- TiSi2O6 (C2, no. 5), (100) plane strained biaxially by +2%, remaining dimensions unchanged: rigid-ion Morse (force field) ΔE vs. the undeformed cell 1.970 meV per atom, average in-plane normal stress (+ tensile, − compressive) 1.028 GPa
- SrPd2AsP (I4mm, no. 107): PBEsol V/N 18 Å³ per atom